Simulation summary

CsCu2I3 [Cmcm, no. 63] by r2SCAN+SOC → valence spin splitting 0.00 meV, valence spin splitting coefficient α 0.00 eV Å, conduction spin splitting 0.00 meV, conduction spin splitting coefficient α 0.00 eV Å
Co2ZrSn [P63/mmc] by r2SCAN → electrons per atom (filled shells, Co 3d) 7.8, band centre from the Fermi level (filled shells, Co 3d) -2.29 eV, electrons per atom (filled shells, Zr 4d) 3.2, band centre from the Fermi level (filled shells, Zr 4d) -2.29 eV, electrons per atom (filled shells, Sn 5s) 1.4, band centre from the Fermi level (filled shells, Sn 5s) -8.35 eV
Ca2BiAlO6 [P2_1/c, no. 14] by r2SCAN → bulk over shear modulus 1.84, longitudinal sound speed 6.88 km/s, transverse sound speed 3.86 km/s, mean sound speed 4.30 km/s, Debye temperature 563 K, minimum lattice thermal conductivity 1.6 W/(m K)
Sr13Ca3 [Amm2, no. 38] by r2SCAN → volume 54 Å³/atom
LaRuSi [P4/nmm, no. 129] by r2SCAN → elastic constant (C11) 191 GPa, elastic constant (C12) 75.9 GPa, elastic constant (C13) 35.1 GPa, elastic constant (C33) 64.2 GPa, elastic constant (C44) 22.2 GPa, elastic constant (C66) 99.1 GPa
FeNiAl12 [Amm2, no. 38] by r2SCAN → density 3.52 g/cm³
Ba3Au4Bi4 [Immm, no. 71] by r2SCAN+rVV10 → states at the Fermi level per eV per atom of its element (Ba 5d) 0.28, states at the Fermi level per eV per atom of its element (Au 5d) 0.046, states at the Fermi level per eV per atom of its element (Bi 6s) 0.013, states at the Fermi level per eV per atom of its element (Bi 6p) 0.22
TiVSe4 [C2/m, no. 12] by r2SCAN+SOC → magnetic anisotropy constant 0.14 MJ/m³, magnetic anisotropy energy 0.11 meV per magnetic atom, spin magnetisation 0.11 T
Fe3Co3Si2 [R3m, no. 160] by r2SCAN → unscreened plasma energy of free electrons 5.26 eV, least unscreened plasma energy over polarisations 4.84 eV, lowest plasmon 1.10 eV, width of clear window above plasmon 0.00 eV, sunlight absorbed by an opaque piece 43 %, daylight through a 10 nm film 14 %
Y2NiAu3Al4 [P-4m2, no. 115] by r2SCAN → states at the Fermi level 0.48 per eV per atom
RaBe2H6 [C2/c, no. 15] by r2SCAN+SOC → valence spin splitting 0.00 meV, valence spin splitting coefficient α 0.00 eV Å, conduction spin splitting 0.00 meV, conduction spin splitting coefficient α 0.00 eV Å
Zr4PdC2 [Cmcm, no. 63] by r2SCAN → colour CIELAB (L*) 71, colour CIELAB (a*) 3, colour CIELAB (b*) 5, colour CIELAB (C*) 5
CsRb2Ge2Br7 [C2/m, no. 12] by HSE06 → computed least direct gap 1.60 eV, computed band gap with spin-orbit coupling 1.55 eV
La4SbAs2P [P2/m, no. 10] by r2SCAN+rVV10 (remark: metallic, and in good metals electrons carry most of the heat) → bulk over shear modulus 1.64, longitudinal sound speed 4.60 km/s, transverse sound speed 2.67 km/s, mean sound speed 2.96 km/s, Debye temperature 283 K, minimum lattice thermal conductivity 0.57 W/(m K)
La4Y5 [I4/mmm, no. 139] by r2SCAN → magnetisation 0.072 T, spin polarisation at Fermi level 33 %
MnNi2ZnN [P4/mmm, no. 123] by r2SCAN → reflectance (450 nm) 40 %, reflectance (550 nm) 42 %, reflectance (633 nm) 45 %, reflectance (650 nm) 46 %